Simulation summary

Crystal	Symmetry	System	Theory	Remark	Result	lab value
trigonal Cd4S2SeTe	P3m1	-3% uniaxial strain along [0001]	AM05	-	V/N 27.9 Å³ per atom	-
cubic SrGeBr6	Fm-3m	-	rev-vdW-DF2	without LO-TO splitting	ω_max(Γ) 188 1/cm	-
orthorhombic aluminum tetraoxycarbide	Cmc21	+6.75% shear strain between [010] and [100]	HSE06	-	E_onset (α = 10 μm⁻¹) 6.296 eV; R(589 nm) 7.275 %; real refractive index (589 nm) 1.739; k at 589 nm 0.000; real refractive index (193 nm) 2.114; k at 193 nm 0.172	unstrained Al4CO4 (orthorhombic): refractive index = 1.985 (at 589 nm, least principal value)
monoclinic Cd4ZnS3Te2	Cm	-	HSE06	-	theoretical band gap 1.49 eV	-
hexagonal NpAlGa	P6/mmm	+3.6% biaxial strain in the (0001) plane	optB86b-vdW	-	net magnetization 1.21 μB per atom	-
cubic RbK2P	Fm-3m	-	HSE12s	-	theoretical band gap 1.63 eV	-
rhombohedral RbBrF2	R-3m	-	PBEsol	-	frequency of the lowest Γ-point optical mode (negative values denote imaginary frequencies) 65.75 1/cm	-
cubic uranium diantimonide	Pa-3	-	r2SCAN	-	E_form -0.14 eV atom⁻¹	USb2 (P4/nmm): formation enthalpy = -176 kJ/mol (298 K)
hexagonal RhPdAs	P-62m	-	PBEsol	-	E_form -0.48 eV atom⁻¹	-
tetragonal LaLuBi2	P4/mmm	-	HSE06	doubtful: it includes the strain energy of another functional's geometry	E_form -1.08 eV atom⁻¹	-
monoclinic InGa2Se4	Pm	on the lattice of InGa2S4	rev-vdW-DF2	-	density of states N(E) averaged over approximately EF ± 0.4 eV 0.184 states/eV per atom	-
hexagonal MoNi3Co2	P-6m2	-	MACE-MPA-0 (machine-learned potential)	-	frequency of the lowest Γ-point optical mode (negative values denote imaginary frequencies) 67.77 1/cm	-
Ti3Mo2C2N3	R3m	at 4 GPa	r2SCAN	-	relative change in volume ΔV/V0 -1.299 %	-
hexagonal CaZnSi	P63/mmc	-1.5% biaxial strain in the (0001) plane	PET-OMAD-S (machine-learned potential)	-	V/N 20.1 Å³ per atom	-
NbAuGa	P-6m2	-	RPA@r2SCAN	doubtful: it includes the strain energy of another functional's geometry	E_form -0.23 eV atom⁻¹	-
orthorhombic V2MoCoIr2Si3	Amm2	-	MACE-MPA-0 (machine-learned potential)	-	bulk modulus K 242 GPa	-
orthorhombic Ta4Pd	Fmmm	on the lattice of Ta4Ni	TM	-	density of states N(E) averaged over approximately EF ± 0.2 eV 1.010 states/eV per atom	-
tetragonal HfW3N2	P4mm	-	PBEsol	-	E_form -0.68 eV atom⁻¹	-
monoclinic SnCd5S3Te3	Cm	on the lattice of SnGe5S3Te3	PBEsol	-	density of states N(E) averaged over approximately EF ± 0.4 eV 0.196 states/eV per atom	-
tetragonal ditantalum silicide	I4/mcm	-	MACE-MPA-0 (machine-learned potential)	-	V/N 16.2 Å³ per atom	-
Sm2MnIr2	C2/m	-	PBEsol	-	density of states N(E) averaged over approximately EF ± 0.4 eV 3.483 states/eV per atom; electron spin polarization in an energy window around EF 81.50 %; largest atomic spin magnetic moment 5.481 Bohr magnetons	-
orthorhombic plutonium disilicide	Cmmm	-	HISS	-	density of states N(E) averaged over approximately EF ± 0.4 eV 0.379 states/eV per atom; largest atomic spin magnetic moment 4.808 Bohr magnetons	-
rhombohedral PbSnZn2Se4	R3m	-	LDA	-	E_form -0.43 eV atom⁻¹	-
Co3Ni	P4/mmm	-	PET-OMat-S (machine-learned potential)	without LO-TO splitting	ω_max(Γ) 249 1/cm	-